Simulation summary

bare Cu(111), surface Cu atom (bonded to 9 Cu, and to Al of the adsorbate; 0.1 Å below the adsorbate-free surface's top heavy atom) beside intact adsorbed AlF3, coverage 1.14 per nm² | r2SCAN on r2SCAN+rVV10 geometries | Q_Bader of Cu (ground state): -0.41 e | final-state Bader charge of Cu, including the core-hole charge: 0.03 e